Computed values

formula  symmetry  method  hole mass (harmonic mean over directions) [m_e]
Ba$_3$Y$_2$S$_6$  I4/mmm  DFT-PBEsol  0.644